Calculated properties

Compound	Symmetry	System	Theory	Remark	Result	observed
GaBiAl₂O₆	Pm	-	r2SCAN	doubtful: it includes the strain energy of another functional's geometry	E_form -2.29 eV/atom	-
fluorite-type CoSi2	Fm-3m	-0.8% biaxial strain in the (001) plane	PET-MAD-S 1.6 (machine-learned potential)	-	lowest optical phonon frequency at Γ (imaginary shown as negative) 293.2 cm^-1	-
Sn4S3Se	-	sheet	r²SCAN+rVV10	doubtful	electron affinity (EA) 3.29 eV	-
MoReSe4	P-6m2	-	PBE+D3(BJ)	-	average DOS within approximately ±0.2 eV of the Fermi level 0.559 states/eV per atom; spin polarization near E_F 6.31 %; largest atomic spin magnetic moment 0.195 μB	-
NbMo3	Cmmm	+1% uniaxial strain along [010]	PBEsol	-	calculated electronic band gap 0.00 eV	-
PbSiO4	I-4	-	GLLB-SC	-	calculated electronic band gap 3.97 eV	-
WBiBr	P-6m2	-	PBE+D3(BJ)	-	E_form 0.43 eV/atom	-
CdI2-type silicon(IV) sulfide	-	-	PBE+D3	doubtful: it includes the strain energy of another functional's geometry	ΔE (vs. Ibam phase) 83.35 meV atom⁻¹	-
AuAl	R-3m	-	r2SCAN	-	E_form -0.28 eV/atom	AuAl (phase not stated): formation enthalpy = -77.4 kJ/mol (assumed ordered)
SnPtS₄	P2/m	-1% (100) biaxial strain	PBE+D3(BJ)	-	strain energy E_s 2.253 meV atom⁻¹; half-trace of the in-plane stress tensor (compression negative) -1.792 GPa	-
eta-Hf3N2	R-3m	+2% biaxial strain in the (0001) plane	PBEsol	-	calculated electronic band gap 0.00 eV	-
CrCS	Pmn21	-	r2SCAN	-	calculated electronic band gap 0.00 eV	-
MnCo	P-6m2	on the lattice of TiCo	PBEsol	-	average DOS within approximately ±0.2 eV of the Fermi level 1.326 states/eV per atom; Fermi velocity averaged over the Fermi surface 2.412 10⁵ m/s; spin polarization near E_F 7.19 %; largest atomic spin magnetic moment 3.103 μB	-
PtNi₃Al₄	Cmmm	[001]–[010] shear strain: +1.5%	PBEsol	-	avg. NN distance r_NN 2.491 Å; shortest Al nearest-neighbour distance 2.472 Å; longest Al bond length in the first coordination shell 3.102 Å	-
TaVS₅	I4mm	-	SevenNet-l3i5 (machine-learned potential)	-	lowest optical phonon frequency at Γ (imaginary shown as negative) -152.7 cm^-1	-
RuCoNiSi6	I4mm	-	MACE-MPA-0 (machine-learned potential)	-	cell volume per atom 13.8 Å³/atom	-